Simulation summary

formula  case  functional  remark  result
β-Ga2O3(001)–Ni2P interface  -  DFT-r2SCAN  -  energy per unit interface area 1.46 J m⁻²
amorphous Si0.7Al0.3O1.85 on top of 4H-SiC  -  DFT-r2SCAN  a learned potential made the glass  dielectric layer mass density 2.286 g/cm3; optical dielectric constant of the insulator 2.199
body-centered cubic Li(100)/scheelite-type CaZnF4(001) interface  -  r2SCAN+rVV10  -  minimum distance across the interface d_min 1.78 angstrom; dipole-induced potential shift at the interface -0.29 eV
chlorine interstitial at the Ti5Si3(0001)/Si0.5Ge0.5(111) interface  0.63×10¹⁴ per cm²  DFT-r2SCAN  an idealized interface; this method failed its lab check  ΔφBn, doped minus clean interface -0.01 eV
hexagonal AlN(10-10) on rhombohedral NaNO3(10-14)  -  r2SCAN+rVV10 with HSE06 band edges  -  valence band offset of AlN with respect to NaNO3 2.25 eV; conduction band offset of AlN with respect to NaNO3 2.77 eV
I4mm BaSrTi2O6(110) [perovskite (100)] on P4mm PbTiO3(100)  -  r2SCAN+rVV10 with HSE06 band edges  -  valence band offset of BaSrTi2O6 with respect to PbTiO3 -0.91 eV; conduction band offset of BaSrTi2O6 with respect to PbTiO3 -0.46 eV
Ga_Ge at the NiGe(101)/Ge(111) interface  1.79×10¹⁴ per cm²  DFT-r2SCAN  the Fermi level reaches a band edge; an idealized interface; this method failed its lab check  n-type Schottky barrier ΦBn 0.35 eV; valence-band Schottky barrier 0.01 eV
largely disordered BeTi on amorphous HfSiO4 with 4.5 O/nm² between them  -  DFT-r2SCAN  a learned potential made the glass; this method failed its lab check  effective work function 3.643 eV